Computed values

[r2SCAN on HSE06 geometries] baddeleyite-type HfO2, defect pair of the Li interstitial and substitutional Si on the Hf site, charge 0, spin 1/2, about C1 symmetry, nucleus: O with 1 Si at 1.67 Å and 2 Hf at 2.14 to 2.15 Å, 1.67 Å from the atom with the most spin (remark: this charge is never the stable one): ¹⁷O quadrupole coupling constant = 2.52 MHz, net spin within the atom's Voronoi cell = 0.048 electrons